- InAlAsBi (No. 156): PET-MAD-S 1.6 (machine-learned potential) C$_{44}$ 17.84 GPa, Poisson's ratio from the Hill-averaged bulk and shear moduli 0.296, longitudinal sound velocity v$_l$ (polycrystalline) 3.723 km s⁻¹, isotropic aggregate V$_S$ 2.002 km s⁻¹, elastic Debye temperature θ$_D$ 213.6 K
- Cd$_6$S$_5$Se (No. 156): PET-MAD-S 1.6 (machine-learned potential) C$_{44}$ 12.53 GPa
- SnGeSeTe (No. 123): PET-MAD-S 1.6 (machine-learned potential) C$_{44}$ 16.18 GPa, Poisson's ratio from the Hill-averaged bulk and shear moduli 0.246, longitudinal sound velocity v$_l$ (polycrystalline) 3.740 km s⁻¹, isotropic aggregate V$_S$ 2.171 km s⁻¹, elastic Debye temperature θ$_D$ 238.2 K
- Mg$_4$TiSiO$_8$ (No. 156): SevenNet-l3i5 (machine-learned potential) C$_{44}$ 48.44 GPa, Poisson's ratio from the Hill-averaged bulk and shear moduli 0.298, longitudinal sound velocity v$_l$ (polycrystalline) 7.293 km s⁻¹, isotropic aggregate V$_S$ 3.910 km s⁻¹, elastic Debye temperature θ$_D$ 580.9 K
- Ti$_4$NbN$_5$ (No. 139): MACE-MPA-0 (machine-learned potential) C$_{44}$ 106.6 GPa, Poisson's ratio from the Hill-averaged bulk and shear moduli 0.260, longitudinal sound velocity v$_l$ (polycrystalline) 8.691 km s⁻¹, isotropic aggregate V$_S$ 4.948 km s⁻¹, elastic Debye temperature θ$_D$ 764.0 K
- AuAlGa (No. 216): LDA C$_{44}$ 42.33 GPa, Poisson's ratio from the Hill-averaged bulk and shear moduli 0.376, longitudinal sound velocity v$_l$ (polycrystalline) 4.142 km s⁻¹, isotropic aggregate V$_S$ 1.845 km s⁻¹, elastic Debye temperature θ$_D$ 237.2 K
- Pb$_3$Ge$_2$Se$_5$ (No. 166): PET-OMat-S (machine-learned potential) C$_{44}$ 42.44 GPa
- ordered AlSb$_{0.25}$As$_{0.75}$ (No. 215): r2SCAN C$_{44}$ 52.86 GPa, Poisson's ratio from the Hill-averaged bulk and shear moduli 0.254, Vickers hardness H$_V$ from an empirical formula 6.222 GPa, longitudinal sound velocity v$_l$ (polycrystalline) 5.690 km s⁻¹, isotropic aggregate V$_S$ 3.268 km s⁻¹, elastic Debye temperature θ$_D$ 372.3 K
- HgCdSeTe (No. 123): PET-OMat-S (machine-learned potential) C$_{44}$ 17.86 GPa, Poisson's ratio from the Hill-averaged bulk and shear moduli 0.318, longitudinal sound velocity v$_l$ (polycrystalline) 3.147 km s⁻¹, isotropic aggregate V$_S$ 1.625 km s⁻¹, elastic Debye temperature θ$_D$ 181.4 K
- Hf8Al2C3N3 (P3m1): PET-OMat-S (machine-learned potential) C$_{44}$ 119.6 GPa
- Cd3ZnSeTe3 (R3m): Stillinger-Weber (force field) C$_{44}$ 19.21 GPa, Poisson's ratio from the Hill-averaged bulk and shear moduli 0.300, longitudinal sound velocity v$_l$ (polycrystalline) 3.652 km s⁻¹, isotropic aggregate V$_S$ 1.952 km s⁻¹, elastic Debye temperature θ$_D$ 206.9 K
- L12 NbZn$_3$: PBEsol C$_{44}$ 100.9 GPa, Poisson's ratio from the Hill-averaged bulk and shear moduli 0.257, longitudinal sound velocity v$_l$ (polycrystalline) 5.495 km s⁻¹, isotropic aggregate V$_S$ 3.143 km s⁻¹, elastic Debye temperature θ$_D$ 425.5 K
- Li$_3$In (No. 225): PBEsol C$_{44}$ 28.51 GPa, Poisson's ratio from the Hill-averaged bulk and shear moduli 0.257
- Pd$_6$GeSi$_2$ (No. 174): MACE-MPA-0 (machine-learned potential) C$_{44}$ 77.12 GPa
- Nb$_2$Zr$_3$N$_5$ (No. 166): PET-OMAD-S (machine-learned potential) C$_{44}$ 186.7 GPa, Poisson's ratio from the Hill-averaged bulk and shear moduli 0.289, longitudinal sound velocity v$_l$ (polycrystalline) 7.396 km s⁻¹, isotropic aggregate V$_S$ 4.027 km s⁻¹, elastic Debye temperature θ$_D$ 597.0 K
- La$_2$FeBiO$_6$ (No. 148): PBE (remark: not the ground state) C$_{44}$ 25.70 GPa, highest spin magnetic moment among all atomic sites 3.772 μ_B, Poisson's ratio from the Hill-averaged bulk and shear moduli 0.331, longitudinal sound velocity v$_l$ (polycrystalline) 4.671 km s⁻¹, isotropic aggregate V$_S$ 2.346 km s⁻¹, elastic Debye temperature θ$_D$ 318.1 K